Zr6ZnSb2 (space group No. 189), at 1 GPa / vdW-DF2 / volume: 23.2 Å³/atom
TiV2CrN4 (space group No. 65) / HSE06 hybrid DFT (remark: doubtful) / calculated band gap: 0.00 eV
Ag2MnSO6 (space group R3) / DFT (PBEsol) / largest spin moment on one atom: 2.640 μB / median energy of the optical transitions: 4.269 eV
KAgGe2H6 (space group No. 6) / DFT (PBEsol) (remark: without LO-TO splitting) / top optical phonon: 1866 cm-1